Computed values

Zr2CN (R-3m), (10-10) surface, film 4.7 angstroms in thickness; DFT-PBE; work function: 4.09 eV
HgZnSSe (R3m), Cl substituting for Se, 25% Cl; DFT-PBE (remark: doubtful); lattice constant c: 20.73 Å; mean distance from the doped site to its 4 nearest neighbours: 2.816 Å; change in volume per atom: 3.913 %